Simulation summary

With DFT-r2SCAN, we obtain for CoPtNi3Al5 intermetallic (space group I4mm, tetragonal) (-1.5% isotropic strain within the (001) plane) a lattice parameter a of 3.967 Å, a unit-cell edge length c of 30.75 Å, a calculated density of 7.753 g/cm^3, a mean distance to the closest neighbouring atom of 2.461 Å, a smallest first-neighbour distance of aluminum of 2.442 Å and a maximum first-shell bond length around aluminum of 2.971 Å.
Calculations on Hg3Zn4Se3Te4 (space group R3m, rhombohedral) (+1% isotropic strain within the (0001) plane) with DFT-r2SCAN yield a lattice parameter a of 4.361 Å, a unit-cell edge length c of 74.58 Å, a calculated density of 6.532 g/cm^3, a mean distance to the closest neighbouring atom of 2.625 Å, a smallest first-neighbour distance of selenium of 2.459 Å and a maximum first-shell bond length around selenium of 2.656 Å.
With DFT-HSE06, we obtain for Ag5PO4F2 (space group Amm2, orthorhombic) (uniaxially strained by -3% along [100]) a lattice parameter a of 6.605 Å, a lattice constant b of 9.335 Å, a unit-cell edge length c of 5.671 Å, a calculated density of 6.386 g/cm^3, a mean distance to the closest neighbouring atom of 1.988 Å and a smallest first-neighbour distance of fluorine of 2.316 Å.
With DFT-HSE06, we obtain for ordered Sc0.6Ga0.4N (space group I-4m2, tetragonal) a lattice parameter a of 3.334 Å, a unit-cell edge length c of 23.72 Å, a calculated density of 4.338 g/cm^3 and a mean distance to the closest neighbouring atom of 2.036 Å.
Calculations on CaSn2S3 (space group I4/mmm) with DFT-HSE06 yield a lattice parameter a of 4.089 Å, a unit-cell edge length c of 17.43 Å, a calculated density of 4.260 g/cm^3 and a mean distance to the closest neighbouring atom of 2.847 Å.
With DFT-r2SCAN, we obtain for SnInCuS4 thiospinel (space group Imma, orthorhombic) a lattice parameter a of 7.426 Å, a lattice constant b of 7.462 Å, a unit-cell edge length c of 10.51 Å, a calculated density of 4.850 g/cm^3 and a mean distance to the closest neighbouring atom of 2.397 Å. When SnInCuS4 (cubic, Fd-3m) is measured, the density is 4.906 g/cm³ (calculated from X-ray cell).
Calculations on the molybdenum selenide MoSe2 (space group P21/m, monoclinic) with r²SCAN+D3(BJ) yield a lattice parameter a of 5.937 Å, a lattice constant b of 3.284 Å, a unit-cell edge length c of 6.548 Å, a calculated density of 6.608 g/cm^3, a mean distance to the closest neighbouring atom of 2.531 Å and a conventional-cell β of 91.61 degrees. When MoSe2 (hexagonal, P63/mmc) is measured, the density is 6.9806 g/cm³ (single crystal).
Calculations on C6H10N4O (space group P-1, triclinic) with HSE06+D3 yield a lattice parameter a of 7.070 Å, a lattice constant b of 8.180 Å, a unit-cell edge length c of 8.400 Å, a calculated density of 1.222 g/cm^3, a mean distance to the closest neighbouring atom of 1.116 Å and a smallest first-neighbour distance of nitrogen of 1.012 Å.
With DFT-HSE06, we obtain for Si3GeC4 (space group Amm2) (at 6 GPa) a lattice parameter a of 3.084 Å, a lattice constant b of 7.422 Å, a unit-cell edge length c of 7.559 Å, a calculated density of 3.934 g/cm^3, a mean distance to the closest neighbouring atom of 1.859 Å and a smallest first-neighbour distance of carbon of 1.848 Å.
Calculations on MgCd3Ta2Pd18 intermetallic (space group I4mm, tetragonal) with DFT-r2SCAN yield a lattice parameter a of 5.578 Å, a unit-cell edge length c of 24.02 Å, a calculated density of 11.72 g/cm^3 and a mean distance to the closest neighbouring atom of 2.754 Å.
With rev-vdW-DF2, we obtain for the tin sulfide SnS (space group Imm2, orthorhombic) (uniaxially strained by -2% along [001]) a lattice parameter a of 4.164 Å, a lattice constant b of 5.815 Å, a unit-cell edge length c of 4.032 Å, a calculated density of 5.129 g/cm^3, a mean distance to the closest neighbouring atom of 2.897 Å and a smallest first-neighbour distance of tin of 2.897 Å. In experiments on unstrained SnS (Pnma), the density is 5.08 g/cm³ (288 to 298 K).
With DFT-r2SCAN, we obtain for SnGeSi (space group P-3m1) a lattice parameter a of 4.130 Å, a unit-cell edge length c of 10.40 Å, a calculated density of 4.742 g/cm^3 and a mean distance to the closest neighbouring atom of 2.498 Å.
With DFT-r2SCAN, we obtain for tetragonal MoB (uniaxially strained by -1.5% along [001]) a lattice parameter a of 3.127 Å, a unit-cell edge length c of 16.71 Å, a calculated density of 8.677 g/cm^3, a mean distance to the closest neighbouring atom of 2.092 Å, a smallest first-neighbour distance of molybdenum of 2.318 Å and a maximum first-shell bond length around molybdenum of 2.466 Å. In the lab, unstrained MoB (tetragonal, I41/amd) shows a density of 8.77 g/cm³ (X-ray density). In the lab, unstrained MoB (α, MoB type, I41/amd) shows a = 3.11, c = 16.97 Å.
Calculations on Ge6SSeTe4 (space group P-3m1, trigonal) with DFT-r2SCAN yield a lattice parameter a of 4.120 Å, a unit-cell edge length c of 20.11 Å, a calculated density of 5.937 g/cm^3 and a mean distance to the closest neighbouring atom of 2.886 Å.
Calculations on TaNb10 intermetallic (space group C2/m, monoclinic) (external pressure of 5 GPa) with DFT-r2SCAN yield a lattice parameter a of 16.68 Å, a lattice constant b of 3.268 Å, a unit-cell edge length c of 7.314 Å, a calculated density of 9.576 g/cm^3, a mean distance to the closest neighbouring atom of 2.824 Å and a smallest first-neighbour distance of niobium of 2.817 Å.
With DFT-r2SCAN, we obtain for ZrTa2Fe3 intermetallic (space group P4/mmm, tetragonal) (ferromagnetic) a lattice parameter a of 3.087 Å, a unit-cell edge length c of 9.416 Å, a calculated density of 11.48 g/cm^3 and a mean distance to the closest neighbouring atom of 2.651 Å.